| Crystal | Case | Functional | Remark | Result |
|---|---|---|---|---|
| a-InGaZnO (In:Ga:Zn = 5:1:3) | In atom (neighbours O at 2.07, 2.13, 2.20, 2.24 and 2.29 Å; H at 1.96 Å; nearest metal Zn at 3.02 Å; 1.96 Å from the defect) at interstitial H (charge 0; as H on metal; nearest metals Zn at 1.8 Å, In at 2.0 Å, In at 2.7 Å, Zn at 2.9 Å and Zn at 3.6 Å) | HSE06 on r2SCAN geometries | a learned potential made the glass; the structure isn't a minimum in HSE06; this method's Ga and In couplings were 30 to 70% too small in two measured radicals; the isotropic part lacks core polarization; this form is never the stable one in HSE06 | ¹¹⁵In isotropic hyperfine coupling constant -124 MHz; ¹¹⁵In A-tensor principal value (smallest by absolute value) -72.0 MHz; principal hyperfine parameter A<sub>ii</sub> of ¹¹⁵In (second largest in magnitude) -147 MHz; largest-magnitude eigenvalue of the In-115 hyperfine matrix -151 MHz |
| OH-terminated amorphous Al<sub>2</sub>O<sub>3</sub> (7.2 OH nm⁻²) | MoCl5 adsorbed on a full inhibitor layer of pivalic acid (bound by tBuCOOH + OH* → C5H9O2* + H2O; 3.6 per nm²), less one molecule per cell,, supercell area of 1.11 nm² | transition-state theory on r2SCAN+rVV10 | not checked against measurements; one patch of a glass that a learned potential made; the slab has a lower form; with estimated vibrations | Arrhenius activation energy E<sub>a</sub>,des for desorption of the intact molecule, T = 400 °C 0.64 eV; log₁₀ of the Arrhenius prefactor for desorption of the intact molecule, in s⁻¹, at 400 °C 16.5; common logarithm of k<sub>des</sub> in s⁻¹ for the molecularly adsorbed species leaving intact at 250 °C 10.3; common logarithm of k<sub>des</sub> in s⁻¹ for the molecularly adsorbed species leaving intact at 400 °C 11.8; common logarithm of k<sub>des</sub> in s⁻¹ for the molecularly adsorbed species leaving intact at 550 °C 12.6 |